crystal & symmetry & system & functional & remark & result \\
\hline
gaseous SiMe3Br & - & name: bromotrimethylsilane & ωB97M-V//ωB97X-D3(BJ) & not checked against measurements; the ion is at best metastable & adiabatic EA (anion relaxes to weakly associated fragments) -0.68 eV; anion vertical detachment energy (anion consists of loosely bound fragments) 3.34 eV \\
the aqueous cleavage of the Si-Ge bond of Si(OSiH3)3-GeH3 (a cluster model of SiGe under its native oxide) by water & - & 3 further explicit waters, in pure water, associative path & PBE0-D3(BJ)/SMD//B3LYP-D4 & this method missed its lab check; in ωB97M-V/SMD it lies below a neighboring minimum, so is no barrier from that side & ΔG(TS3, H transfer) vs. separated reactants at 25 °C 43.8 kJ/mol \\
In-Ga-O in the amorphous phase (In:Ga at. ratio 1:1) & - & O atom (bonded to 2 In and 1 Ga; 3.12 Å from the defect) at interstitial H (charge -1; as H on metal; nearest metals Ga at 1.7 Å, In at 2.0 Å, Ga at 3.3 Å, In at 3.3 Å and In at 3.4 Å) & r2SCAN & not checked against measurements; a learned potential made the glass; usually not the lowest form at this charge; without the cell's charged background, about 0.2 eV higher per unit of positive charge; with the core hole its sign may differ & O 1s binding energy shift without final-state effects, relative to the O average in the defect-free film -0.35 eV; initial-state contribution to the O 1s binding energy shift, referenced to the same atom with no defect present -0.06 eV \\
elementary step C2H4* + O* → CH2CH* + OH* on Mo(321) & - & - & harmonic transition-state theory on r²SCAN+rVV10//rev-vdW-DF2 & the same calculation in rev-vdW-DF2 missed its lab check on barriers & log10 of the forward rate coefficient in s⁻¹ per surface site at 200 °C, for unit coverages of the reactants 0.0; log10 of the forward rate coefficient in s⁻¹ per surface site at 300 °C, for unit coverages of the reactants 2.3; log10 of the forward rate coefficient in s⁻¹ per surface site at 400 °C, for unit coverages of the reactants 3.9; log10 k_b (s⁻¹ per site, unit coverages) at 300 °C 4.4 \\
amorphous oxide with a metal composition of In:Ga:Zn = 4:1:1 & - & O atom (bonded to 3 In; 2.79 Å from the defect) at an O vacancy (charge +2; the missing O was bonded to 3 In and 1 Ga; nearest metals In at 2.2 Å, Ga at 2.2 Å, In at 2.4 Å, In at 2.7 Å and Zn at 3.0 Å) & HSE06 on r²SCAN geometries & such values missed their lab check; a learned potential made the glass; includes a lasting rearrangement of the glass & C_Q (e²qQ/h) of ¹⁷O -3.17 MHz \\
CH3F on unpassivated NiAl(110) & - & associative (non-dissociative) adsorption at 1.08 nm⁻² & r²SCAN+rVV10 & this method missed its lab check & adsorbate binding energy E_b (more negative = stronger binding) -0.32 eV \\
intermediate of the gas-phase reaction SiCl(CH3)3 + Si(NH2)4 → Si(CH3)3(NH2) + SiCl(NH2)3 & - & singlet, whose only reacting bonds are the old Si-N and the new Si-N; second reactant: a molecular model of an amino group; surface modeled: silicon nitride & ωB97X-D3(BJ) & - & scissile Si–Cl bond distance 3.96 Å; Si-Cl MBO (bond broken on reaction) 0.00; scissile Si–N bond distance 1.82 Å; Si-N MBO (bond broken on reaction) 0.85; r(Si–N) for the bond made in the reaction 1.82 Å; MBO of the Si–N bond that forms in the reaction 0.87 \\
niobium subnitride & No. 162 & Al diffusing by the vacancy mechanism, replacing niobium, with a niobium-site vacancy as its partner & r2SCAN & not checked against measurements & E_b(solute–vacancy), with E_b > 0 for attraction 0.07 eV \\
aqueous equilibrium [TeCl3(OH)(H2O)] + Cl⁻ + H⁺ ⇌ [TeCl4(H2O)2] & - & - & ωB97M-V/SMD//B3LYP-D4 with no outer waters and a literature proton hydration energy & not checked against measurements, and ωB97M-V/SMD's mean absolute error on binding constants is 8.1 log units & log K_eq at 25 °C -3.6; standard Gibbs free energy change for the reaction at 25 °C 20.3 kJ/mol \\
O at an interstitial site in amorphous In-Zn oxide (In:Zn = 1:1 at. ratio) & - & at a site where it rests at charge 0 as a peroxide ion, with O bonded to Zn at 1.99 Å, Zn at 2.16 Å, In at 2.21 Å, and O bonded to Zn at 2.12 Å, Zn at 2.19 Å, In at 2.30 Å & HSE06 & a learned potential made the glass; not checked against measurements, and a related check on crystals missed; a single hole may be bound too weakly; one site in one model & acceptor level (0/-) below E_c 0.23 eV; double acceptor level (-/2-) below E_c 0.85 eV; acceptor level (0/-) above E_v 1.84 eV; double acceptor level (-/2-) above E_v 1.22 eV \\
hydroxylated monoclinic HfO2(-111) with 2.3 terminal and 2.3 bridging OH/nm² & - & reaction O-H* + TiCl4 → O-TiCl3* + HCl (first ligand exchange), periodic surface cell, 1.31 nm² & transition-state theory on ωB97M-V//r²SCAN+rVV10 & r2SCAN+rVV10 missed its lab check on barriers; a lower path may exist & log10 k_ads→TS (k in s⁻¹) at 100 °C 5.9; log10 k_ads→TS (k in s⁻¹) at 200 °C 7.1; log10 k_ads→TS (k in s⁻¹) at 300 °C 8.0; log10 k_ads→TS (k in s⁻¹) at 400 °C 8.5 \\
Sn4NiLu & No. 65 & after r2SCAN structural relaxation, unit cell with a < c < b & r2SCAN & - & a-axis ρ₀λ figure of merit in the constant-mean-free-path approximation 13.3 ×10⁻¹⁶ Ω m²; ρ₀λ product along b (constant mean free path approximation) 52.3 ×10⁻¹⁶ Ω m²; (ρ₀λ)_c, constant mean free path 17.2 ×10⁻¹⁶ Ω m²; ρλ product (constant mean free path, from the direction-averaged conductivity) 19.7 ×10⁻¹⁶ Ω m² \\
reduced-density amorphous InGaZnO4 (ρ = 4.75 g cm⁻³) & - & In atom (neighbours O at 2.05, 2.06, 2.19, 2.25 and 2.31 Å; nearest metal In at 3.20 Å; 2.76 Å from the defect) at interstitial H (charge +1; as a hydroxyl; nearest metals In at 2.8 Å, In at 2.8 Å, Ga at 2.8 Å, In at 2.9 Å and Ga at 2.9 Å) & HSE06 ΔSCF on r²SCAN geometries & not checked against measurements; a learned potential made the glass; without the cell's charged background, about 0.2 eV higher per unit of positive charge & XPS chemical shift ΔE_b of the In 3d level relative to its mean in the defect-free film 0.65 eV \\
isolated S⁰–Y⁰ atom pair & - & pair potential normalized to the Coulomb repulsion of the bare nuclei, lowest electronic state obtained & scalar-relativistic r²SCAN & not checked against measurements & screening function at an interatomic distance of 0.2 Å 0.253; screening function at an interatomic distance of 0.25 Å 0.194; screening function at an interatomic distance of 0.3 Å 0.152; screening function at an interatomic distance of 0.35 Å 0.123; screening function at an interatomic distance of 0.4 Å 0.101; screening function at an interatomic distance of 0.45 Å 0.0828 \\
CCHCHCHC(C)CHC* → CCHC(C)CHCCHC* + H* on Ru(10-11) & - & - & r²SCAN+rVV10//rev-vdW-DF2 & not checked against measurements & reaction energy for separately adsorbed reactants and products -0.49 eV \\
threefold-coordinated As with a dangling bond, bonded to one As, one Ga and one In, near the interface of Al2O3 on the As-terminated In0.5Ga0.5As(001) surface & - & 0.9 Å into the In0.5Ga0.5As from its upper (001) interface with Al2O3, arsenic-terminated (interface 1) & HISS & one site in one model; shallow levels aren't counted; the carrier is trapped on other atoms nearby & energetically favoured charge state with E_F at the top of the In0.5Ga0.5As valence band 0.00 e; stable defect charge state at E_F = E_C of In0.5Ga0.5As -1 e \\